DFT results

| Formula | Space group | System | Theory | Calculated E_g [eV] |
|---|---|---|---|---|
| Zn9Sc2Ca | C2/m, monoclinic | (100) face, 12.8 Å thin film | HSE06 | 0.0 |